formula & case & functional & remark & result \\
\hline
clean W(110) surface & MoOF4 adsorbed on a full inhibitor layer of aniline (bound by aniline → C6H6N* + ½ H2; 2.0 per nm²), less one molecule per cell,, 10 Pa gas pressure, 1.48 nm² cell & transition-state theory on r²SCAN+rVV10 & not checked against measurements; with estimated vibrations & log10 θ$_{mol}$,eq (fractional, non-reactive) at 400 °C 0.0 \\
bare Ru(0001) & tetrakis(dimethylamido)hafnium adsorbed on a full inhibitor layer of benzaldehyde (bound by benzaldehyde → C7H5O* + ½ H2; 2.5 per nm²), 1.57 nm² cell, gas at 10 Pa & transition-state theory on r²SCAN+rVV10 & not checked against measurements; with estimated vibrations & log10 θ$_{mol}$,eq (fractional, non-reactive) at 250 °C -7.1 \\
dried amorphous SiO$_{2}$ surface exposing strained Si sites (free OH density 1.4 nm⁻²) & tricarbonyl(trimethylenemethane)ruthenium adsorbed, 10 Pa gas pressure, 1.45 nm² cell & transition-state theory on optB88-vdW//r²SCAN+rVV10 & not checked against measurements; one patch of a glass that a learned potential made; the slab has a lower form & log10 θ$_{mol}$,eq (fractional, non-reactive) at 250 °C -6.0 \\
amorphous Si3N4 with 4.3 NH2 and 4.3 NH per nm² & bis(ethylcyclopentadienyl)ruthenium adsorbed on a full inhibitor layer of butanal (bound by butanal → C4H8O*; 0.9 per nm²), 1.16 nm² cell, gas at 10 Pa & transition-state theory on ωB97M-V//r²SCAN+rVV10 & not checked against measurements; one patch of a glass that a learned potential made; the slab has a lower form; with estimated vibrations & log10 θ$_{mol}$,eq (fractional, non-reactive) at 250 °C -3.6 \\